{"compound": "Zr2RuGe2", "space_group": "P4/mbm", "system": "neutral Ru_i defect, 30-atom supercell, referenced to the pure elements", "method": "r2SCAN meta-GGA", "E_f [eV]": 1.47}